DFT results

According to HSE06 hybrid DFT, the (112̄0) surface plane of LaYCu₂Si₂ (lanthanum yttrium copper silicide) (P3̄m1) (slab thickness = 8.3 Å) (remark: doubtful: it includes the strain energy of another functional's geometry) has a surface energy σ of 1.45 J m-2. According to r²SCAN+SOC, the (110) surface plane of Ir₃PtAl₄ intermetallic (P4/mmm) (slab thickness = 6.2 Å) (remark: doubtful: it includes the strain energy of another functional's geometry) has a surface energy σ of 2.20 J m-2. According to r²SCAN+SOC, the (010) surface of Ti5WGe2Si2 (Cmmm) (6.5 Å film) (remark: doubtful: it includes the strain energy of another functional's geometry) has a surface energy σ of 1.35 J m-2. At the HSE12 level, the (11-20) surface of ScPtSn (P63mc) (9.0 Å film) (remark: doubtful: it includes the strain energy of another functional's geometry) shows a surface energy σ of 1.47 J m-2. At the PET-OMat-S (machine-learned potential) level, the (110) surface plane of Hf₂TiNi intermetallic (P4/mmm) (slab thickness = 6.6 Å) shows a surface energy σ of 1.50 J m-2. At the BEEF-vdW level, the (112̄0) surface plane of Ta₄Mo₃ intermetallic (R3m) (slab thickness = 11.3 Å) (remark: doubtful: it includes the strain energy of another functional's geometry) shows a surface energy σ of 2.72 J m-2. At the PET-MAD-S 1.6 (machine-learned potential) level, the (010) surface plane of Fr₂Zn₂Te₃ (francium zinc telluride) (C2/m) (slab thickness = 8.9 Å) (remark: doubtful: the cells may differ in a second way, such as a distortion that only some of them made, so their differences needn't come from the stated change) shows a surface energy σ of 0.19 J m-2. According to WC, the (100) surface of Ga3N2P (C2) (15.2 Å film) (remark: doubtful: it includes the strain energy of another functional's geometry) has a surface energy σ of 1.03 J m-2. According to HSE06 hybrid DFT, a (100)-oriented NbSiSb surface (P4/nmm) (slab thickness = 5.4 Å) (remark: doubtful: it includes the strain energy of another functional's geometry) has a surface energy σ of 1.89 J m-2. According to HSE06 hybrid DFT, the (101) surface of Nb2Cu (I4/mcm) (13.3 Å film) (remark: doubtful: it includes the strain energy of another functional's geometry) has a surface energy σ of 2.37 J m-2. At the LAK level, a (001)-oriented barium tellurate surface (P2₁/c) (slab thickness = 6.8 Å) (remark: doubtful: it includes the strain energy of another functional's geometry) shows a surface energy σ of 0.54 J m-2. At the HISS level, the (010) surface of RbTlCdSe2 (C2/m) (4.4 Å film) (remark: doubtful: it includes the strain energy of another functional's geometry) shows a surface energy σ of 0.25 J m-2. At the r2SCAN meta-GGA level, a (010)-oriented ordered In₀.₂₅Al₀.₇₅As₀.₂₅Sb₀.₇₅ surface (Cm) (slab thickness = 6.5 Å) shows a surface energy σ of 0.61 J m-2. According to DFT-LDA, the (110) surface plane of Zn₃Al intermetallic (P4/mmm) (slab thickness = 5.9 Å) (remark: doubtful: it includes the strain energy of another functional's geometry) has a surface energy σ of 1.18 J m-2. According to HSE06 hybrid DFT, the (100) surface plane of V₂Sn intermetallic (I4/mmm) (slab thickness = 6.5 Å) (remark: doubtful: it includes the strain energy of another functional's geometry) has a surface energy σ of 2.01 J m-2. At the MACE-MPA-0 (machine-learned potential) level, the (100) surface plane of WRu₃ intermetallic (I4/mmm) (slab thickness = 3.8 Å) shows a surface energy σ of 2.81 J m-2. According to r2SCAN meta-GGA, the (100) surface plane of LaIr₂Ga₂ intermetallic (P4/nmm) (slab thickness = 6.4 Å) has a surface energy σ of 1.49 J m-2. At the optB88-vdW level, the (110) surface plane of Mn₂Au₃Al intermetallic (P4mm) (slab thickness = 7.1 Å) (remark: doubtful: it includes the strain energy of another functional's geometry) shows a surface energy σ of 1.18 J m-2. At the MACE-MPA-0 (machine-learned potential) level, a (112̄0)-oriented ordered TaW₀.₅Mo₀.₅C₂ surface (P3m1) (slab thickness = 5.9 Å) shows a surface energy σ of 2.71 J m-2. At the DFT (PBEsol) level, the (110) surface plane of V₃Mn₂Co intermetallic (P4/mmm) (slab thickness = 4.0 Å) shows a surface energy σ of 2.89 J m-2. According to r2SCAN meta-GGA, the (110) surface plane of MoAl intermetallic (Fd3̄m) (slab thickness = 4.4 Å) has a surface energy σ of 2.24 J m-2. At the HSE06 hybrid DFT level, the (100) surface plane of TiAl₃N₄ (titanium aluminum nitride) (I4/mmm) (slab thickness = 8.2 Å) (remark: doubtful: it includes the strain energy of another functional's geometry) shows a surface energy σ of 1.44 J m-2. At the PET-OMat-S (machine-learned potential) level, a (110)-oriented plutonium diantimonide surface (Cmce) (slab thickness = 4.3 Å) shows a surface energy σ of 0.49 J m-2. According to r2SCAN meta-GGA, the (110) surface of V2AuS4 (Imm2) (6.1 Å film) has a surface energy σ of 0.97 J m-2. At the HSE06 hybrid DFT level, the (100) surface plane of Sc₆RuCo intermetallic (I4/mmm) (slab thickness = 6.7 Å) (remark: doubtful: it includes the strain energy of another functional's geometry) shows a surface energy σ of 1.46 J m-2. According to HSE06 hybrid DFT, a (010)-oriented Sn₆SSe₅ surface (C2/m) (slab thickness = 18.9 Å) (remark: doubtful: it includes the strain energy of another functional's geometry) has a surface energy σ of 0.26 J m-2. According to HSE06 hybrid DFT, the (112̄0) surface plane of NbV₂C₂ (niobium vanadium carbide) (R3̄m) (slab thickness = 7.5 Å) (remark: doubtful: it includes the strain energy of another functional's geometry) has a surface energy σ of 3.16 J m-2. According to r²SCAN+D4, the (100) surface of In5P2As3 (I-4m2) (4.2 Å film) has a surface energy σ of 0.60 J m-2. According to HSE06 hybrid DFT, the (100) surface plane of AuCu₅ intermetallic (Cmmm) (slab thickness = 3.7 Å) (remark: doubtful: it includes the strain energy of another functional's geometry) has a surface energy σ of 1.32 J m-2. At the DFT (PBEsol) level, the (110) surface plane of Y₃PdAg₂ intermetallic (P4/mmm) (slab thickness = 5.0 Å) shows a surface energy σ of 1.07 J m-2. At the DFT (PBEsol) level, the (010) surface plane of LiAuP₂ (lithium gold phosphide) (C2/m) (slab thickness = 14.5 Å) shows a surface energy σ of 0.88 J m-2. At the r²SCAN+rVV10 level, the (001) surface plane of Ni₂Cu intermetallic (C2/c) (slab thickness = 8.1 Å) (remark: doubtful: it includes the strain energy of another functional's geometry) shows a surface energy σ of 2.16 J m-2.